Computed values

HSE06 predicts that BeSiAsP [Cc] (carriers: electrons) has a HSE06 electron effective mass along the lightest direction of 0.31 m_e, a largest principal electron effective mass (HSE06) of 0.41 m_e, an assured DOS mass m<sub>d</sub>* for electrons from HSE06 of 0.43 m_e, an n-type Fermi surface complexity factor N<sub>v</sub>*K* from HSE06 of 4.4, an assured HSE06 conduction-band complexity factor of 1.6 and a minimum vertical separation between the two lowest conduction bands near the CBM (HSE06) of 0.00 eV.

HSE06 predicts that TlNdS<sub>2</sub> [R-3m] (carriers: electrons) (remark: without spin-orbit coupling) has a HSE06 electron effective mass along the lightest direction of 0.59 m_e, a largest principal electron effective mass (HSE06) of 4.43 m_e, an assured DOS mass m<sub>d</sub>* for electrons from HSE06 of 2.68 m_e, an n-type Fermi surface complexity factor N<sub>v</sub>*K* from HSE06 of 5.8, an assured HSE06 conduction-band complexity factor of 5.8 and a minimum vertical separation between the two lowest conduction bands near the CBM (HSE06) of 0.29 eV.

HSE06 predicts that SnSe<sub>15</sub>O<sub>32</sub> [Cm] (carriers: electrons) has a HSE06 electron effective mass along the lightest direction of 0.84 m_e, a largest principal electron effective mass (HSE06) of 7.01 m_e, an assured DOS mass m<sub>d</sub>* for electrons from HSE06 of 2.26 m_e, an n-type Fermi surface complexity factor N<sub>v</sub>*K* from HSE06 of 1.3, an assured HSE06 conduction-band complexity factor of 1.3 and a minimum vertical separation between the two lowest conduction bands near the CBM (HSE06) of 0.60 eV.

HSE06 predicts that BaZnS2 [Pnma] (carriers: electrons) has a HSE06 electron effective mass along the lightest direction of 0.31 m_e, a largest principal electron effective mass (HSE06) of 0.83 m_e, an electron density-of-states effective mass (HSE06) of 0.49 m_e, an assured DOS mass m<sub>d</sub>* for electrons from HSE06 of 0.49 m_e, an n-type Fermi surface complexity factor N<sub>v</sub>*K* from HSE06 of 1.1 and an assured HSE06 conduction-band complexity factor of 1.1.

HSE06 gives ZnIn2SnO6 [Ibca] (carriers: electrons) a HSE06 electron effective mass along the lightest direction of 0.24 m_e, a largest principal electron effective mass (HSE06) of 0.25 m_e, an assured DOS mass m<sub>d</sub>* for electrons from HSE06 of 0.24 m_e, an n-type Fermi surface complexity factor N<sub>v</sub>*K* from HSE06 of 1, an assured HSE06 conduction-band complexity factor of 1 and a HSE06 minimum same-k energy spacing from the lowest conduction band to the next near the conduction band minimum (up to 5 eV) of 4.02 eV.

HSE06 gives Sr<sub>3</sub>Ga<sub>2</sub>O<sub>6</sub> [P2<sub>1</sub>/c] (carriers: electrons) a HSE06 electron effective mass along the lightest direction of 0.41 m_e, a largest principal electron effective mass (HSE06) of 0.46 m_e, an assured DOS mass m<sub>d</sub>* for electrons from HSE06 of 0.43 m_e, an n-type Fermi surface complexity factor N<sub>v</sub>*K* from HSE06 of 1, an assured HSE06 conduction-band complexity factor of 1 and a minimum vertical separation between the two lowest conduction bands near the CBM (HSE06) of 1.06 eV.

HSE06 predicts that Sr5Sn2As6 [Pbam] (carriers: electrons) has a HSE06 electron effective mass along the lightest direction of 0.12 m_e, a largest principal electron effective mass (HSE06) of 0.23 m_e, an assured DOS mass m<sub>d</sub>* for electrons from HSE06 of 0.16 m_e, an n-type Fermi surface complexity factor N<sub>v</sub>*K* from HSE06 of 0.9, an assured HSE06 conduction-band complexity factor of 0.9 and a minimum vertical separation between the two lowest conduction bands near the CBM (HSE06) of 0.34 eV.

HSE06 gives Sr<sub>2</sub>CaTi<sub>3</sub>O<sub>9</sub> [P4/mmm] (carriers: electrons) a HSE06 electron effective mass along the lightest direction of 0.65 m_e, a largest principal electron effective mass (HSE06) of 0.70 m_e, an assured DOS mass m<sub>d</sub>* for electrons from HSE06 of 1.65 m_e, an n-type Fermi surface complexity factor N<sub>v</sub>*K* from HSE06 of 3.9, an assured HSE06 conduction-band complexity factor of 3.9 and a minimum vertical separation between the two lowest conduction bands near the CBM (HSE06) of 0.00 eV.